We ran PET-OMAD-S+D3(BJ) (machine-learned potential) on Ga4Se3S [P3m1] and found that its enthalpy of formation is -0.56 eV per atom. When TlSbPBr [#160] (+0.8% biaxial strain in the (0001) plane) is calculated with DFT (PBEsol), the density of states within about 0.2 eV of the Fermi energy is 0.123 states/eV per atom, the strain energy is 0.467 meV per atom and the avg. in-plane stress (+ = tension) is 0.363 GPa.